{"compound": "O vacancy with 2 added F atoms near the amorphous HfO2/amorphous SiO2 interface", "system": "2.0 Å into the a-HfO2 from interface 1", "method": "HISS", "remark": "one site in one model; shallow levels aren't counted", "stable charge state q at EF = EV (amorphous HfO2) [e]": 2, "thermodynamically stable charge state for EF at the a-HfO2 CBM [e]": 0.00}